First-principles data

Q: What does r²SCAN+rVV10//rev-vdW-DF2 give for the reaction Ru(tmm)(CO)3(g) + 6 O2(g) → Ru(s) + 5 CO2(g) + 2 CO(g) + 3 H2O(g) (tmm: trimethylenemethane) (remark: this method missed its lab check, putting depositions too far uphill)?
A: The ΔE_elec of reaction is -23.59 eV, the thermodynamic driving force as ΔG of reaction at 200 °C, each gas at 1 bar is -25.36 eV, the thermodynamic driving force as ΔG of reaction at 300 °C, each gas at 1 bar is -25.74 eV and the thermodynamic driving force as ΔG of reaction at 400 °C, each gas at 1 bar is -26.13 eV.

Task: estimate the PBEsol result for antipolar Pbca-ZrO2 with 6.25% of the host cations replaced by lanthanum and 1.56% of the oxygen sites left vacant to compensate (clamped to the polar phase's (111) plane at -1% biaxial strain, in its own lowest orientation, one quasi-random Zr30La2O63 cell) (remark: not checked against measurements).
Answer: short lattice constant of the pseudocubic cell 5.034 angstrom, middle pseudocubic lattice parameter 5.093 angstrom and length of the longest pseudocubic cell edge 5.257 angstrom

Q: What does r2SCAN give for a suspended (10-10)-oriented film, 1.17 nm in thickness, of trigonal Al3Pt2 (space group No. 164) (10 atomic layers, both faces Al-terminated) (remark: not checked against measurements)?
A: The energy per atom relative to the bulk crystal at 0 K (excess atoms referenced to Al metal) is 0.234 eV/atom and the nominal-area surface energy γ (0 K, excess atoms at the chemical potential of bulk Al metal) is 1.37 J/m2.

Task: estimate the HSE06 result for a N(O) center in cubic yttrium(III) oxide (space group No. 206) (net spin 0 μB at charge +1 and 1 μB at charge 0) (remark: one charge is never the lowest (negative U); the spin is unsure; a lower electronic state was found; one vibration describes it poorly; such values missed their lab check).
Answer: S (q = +1, from the q = 0 geometry) 27, effective phonon frequency ħΩ for charge state +1 in the +1/0 configuration coordinate diagram 74 meV, S (q = 0, from the q = +1 geometry) 100 and effective phonon frequency ħΩ for charge state 0 in the +1/0 configuration coordinate diagram 39 meV

Q: What does r²SCAN ΔSCF on r²SCAN+rVV10 geometries give for a C atom (in a molecule with no bond to the surface; bonded to 3 H and C) of intact adsorbed Pt(MeCp)Me3 on clean (110)-oriented NiAl surface (coverage 1.08 per nm²) (remark: not checked against measurements)?
A: The core-level C 1s binding-energy shift (relative to C bonded to 3 H and C in gaseous Pt(MeCp)Me3, after adding the adsorbate-free surface's work function) is -1.12 eV, the initial-state part of the C 1s shift (relative to C bonded to 3 H and C in gaseous Pt(MeCp)Me3, after adding the adsorbate-free surface's work function) is 0.46 eV and the final-state (screening) part of the C 1s shift (relative to C bonded to 3 H and C in gaseous Pt(MeCp)Me3, after adding the adsorbate-free surface's work function) is -1.58 eV.

Task: estimate the r2SCAN result for an O atom (bonded to 2 In and 2 Zn; 3.80 Å from the defect) at an O vacancy (charge +2; the missing O was bonded to 3 In and 1 Zn; nearest metals Zn at 2.2 Å, In at 2.4 Å, In at 2.5 Å, In at 2.6 Å and In at 3.0 Å) in amorphous 5:1:3 indium-gallium-zinc oxide (remark: not checked against measurements; a learned potential made the glass; without the cell's charged background, about 0.2 eV higher per unit of positive charge; with the core hole its sign may differ).
Answer: initial-state O 1s core-level binding energy shift relative to the O average in the defect-free film -0.40 eV and initial-state O 1s core-level shift (CLS) from the same atom's binding energy in the pristine structure -0.23 eV

Q: What does r²SCAN-D4/SMD//B3LYP-D4 give for the aqueous cleavage of the Si-O bond of Si(OSiH3)2(OH)-OH (a cluster model of SiO2) by water (helped by H3PO4) (3 further explicit waters, etchant at 1 mol/L, associative path) (remark: this method missed its lab check)?
A: The Gibbs free energy barrier at 25 °C (largest rise from the reactants or any preceding minimum) is 71.2 kJ/mol and the log10 of the per-bond transition state theory rate in s⁻¹ at 25 °C in 1 M etchant is 0.3.

Q: What does rev-vdW-DF2 give for the surface step Al(CH3)2* + CuCl* → Al(CH3)2Cl* + Cu* on the Al/Cu-terminated (101) surface of θ-CuAl2 (remark: the saddle is only one stage's, and another may be higher; DFT didn't follow the whole path)?
A: The length of the breaking Cu-Cl bond in the transition state is 2.88 angstrom, the Al-Cl bond length in the transition state (forming bond) is 2.55 angstrom, the rigid-slab imaginary frequency at the first-order saddle point, given as a positive number is 41 cm-1, the net atomic Bader charges summed over the adsorbate in the transition state is -1.07 e and the zero-point energy correction to the forward activation energy is 0.01 eV.

Task: estimate the r²SCAN with HSE06 band edges result for a Sb(Al) center in cubic ordered Ga0.25Al0.75P (space group No. 215) (an ordered alloy).
Answer: transition level ε(+2/+1) measured from the VBM 1.20 eV, transition level ε(+2/+1) measured down from the CBM 1.11 eV, transition level ε(+1/0) measured from the VBM 1.69 eV and transition level ε(+1/0) measured down from the CBM 0.61 eV

Task: estimate the r²SCAN+rVV10 result for a freestanding (111)-oriented brookite (Pbca) TiO2 film 4 cation layers thick (indexed on a 9.2 × 5.4 × 5.1 Å cell, with 4 HF taken up on each face per 74 Å² cell) (remark: not checked against measurements).
Answer: surface stress component parallel to the 7.47 Å lattice vector (positive = tensile) -0.87 N/m, surface stress ⊥ 7.47 Å cell edge (+ tensile, − compressive) -0.65 N/m and shear surface stress abs(f_12) (axis 1 along the 7.47 Å lattice vector) 0.45 N/m

Task: estimate the HSE06 result for oxygen vacancy with incorporated fluorine near the interface between amorphous La2O3 and the amorphous SiO2 beneath it (1.8 Å into the amorphous La2O3 from interface 1) (remark: one site in one model; this method missed its lab check).
Answer: isotropic HFCC (139La) of the atom with the largest spin population, charge state 0 129.1 MHz

Task: estimate the G0W0@ωB97X-D3(BJ)//ωB97X-D3(BJ) result for gaseous W(CO)5(OH2) (name: aquapentacarbonyltungsten) (remark: not checked against measurements).
Answer: binding energy of occupied level 7 counted down from the HOMO, degenerate levels counted once 15.6 eV, binding energy of occupied level 8 counted down from the HOMO, degenerate levels counted once 16.3 eV, binding energy of occupied level 9 counted down from the HOMO, degenerate levels counted once 17.0 eV, binding energy of occupied level 10 counted down from the HOMO, degenerate levels counted once 17.8 eV, binding energy of occupied level 11 counted down from the HOMO, degenerate levels counted once 18.5 eV and binding energy of occupied level 12 counted down from the HOMO, degenerate levels counted once 19.0 eV

Q: What does rev-vdW-DF2 give for the band of the C-H stretch of CH bonded to two C and W (the highest in wavenumber of 3 such; 2 modes per cell) at the reacting site after the step aniline → NHPh* + H* (aniline dissociates at a bond to H) on pristine W(110) (1.1 nm² cell) (remark: the product may have lower forms)?
A: The ⟨d⟩ of the stretching bonds is 1.093 angstrom.

Task: estimate the HSE06 result for a Si(O) center in rutile germanium oxide (remark: a further charge may be stable).
Answer: most positive thermodynamically stable charge state 6 e

Q: What does RPBE//rev-vdW-DF2 give for the reaction Ti(N(CH3)2)4* → Ti(CH3NCH2)(N(CH3)2)3* + H* on Si/Ti-terminated C54-TiSi2(131) (axes a < b < c) (remark: the reactant is unbound in this method, so this means little)?
A: The forward activation barrier from the adsorbed reactant is 1.08 eV.

Q: What does r²SCAN with semicore states give for a Ga atom (bonded to 4 O at 1.81 to 1.92 Å) (the lower in coupling of 2 such) in amorphous 1:4:1 indium-gallium-zinc oxide (defect-free, quenched sample 3) (remark: such values missed their lab check; a learned potential made the glass)?
A: The nuclear quadrupole coupling constant C_Q of ⁷¹Ga is -21.0 MHz.